Computed values

IrAl6Si2 in P31m, no. 157, neutral Ir_Al (4-fold site), 27-atom cell, from the pure elements
functional: PBEsol
formation energy: -0.49 eV